DFT results

Within HSE06 on r²SCAN+rVV10 geometries, Al-doped 180° (100) domain wall (Al on the Hf site) in the polar orthorhombic Pca2_1 phase of HfO2 (with the tetragonal pattern reversed and the polar layers in register, charge -1, defect at (0, 0, 0) of the non-polar parent's cell, one defect per 51 Å² of wall) (remark: not checked against measurements; the wall slides freely from some places; the wall is held partway through a step, so it depends on the defects' spacing; uncorrected for its images' field, which can attract the wall) is found to have an Eb to the domain wall (positive if attractive) of 0.279 eV.
Within PBEsol on r²SCAN+rVV10 geometries, Sc_Al–V_N complex at the 180° (21-30) domain wall in wurtzite AlN (kinked IDB*, kink spacing 2½ cells, migrating by kink motion, charge state +1, defect at fractional coordinates (0.333, 0.667, 0) and (0.333, 0.667, 0.5) of the nonpolar parent cell, one defect per 82 Å² of wall) (remark: not checked against measurements; uncorrected for its images' field, which can attract the wall) is found to have an Eb to the domain wall (positive if attractive) of 0.242 eV and an absolute difference in defect energy between the two domains of 0.178 eV.
a substitutional Zr atom occupying the Hf site at the (011) wall between head-to-tail 90° domains in polar orthorhombic HfO2 (Pca21) (twinning by the b/c axis swap (a,c,b), defect in charge state 0 located at (0.5, 0.5, 0) in the cell of the nonpolar parent structure, one per 74 Å² of twin wall) was studied in HSE06 on r²SCAN+rVV10 geometries (remark: not checked against measurements), where its Eb to the domain wall (positive if attractive) equals 0.039 eV and its absolute difference in defect energy between the two domains equals 0.000 eV.
Within PBEsol on r²SCAN+rVV10 geometries, a positively charged hydrogen interstitial bound to N at the 180° domain wall on the (10-10) plane of wurtzite AlN (zigzag-type IDB*, defect charge state +1, defect coverage of one per 93 Å² of wall) (remark: not checked against measurements; the defect partly reverses its neighbours; uncorrected for its images' field, which can attract the wall) is found to have an Eb to the domain wall (positive if attractive) of 0.548 eV and an absolute difference in defect energy between the two domains of 0.000 eV.